With DFT (r2SCAN), we obtain for yttrium scandium indium nitride (Y2ScInN4) (I-4m2) an electron band mass of 0.35 mₑ.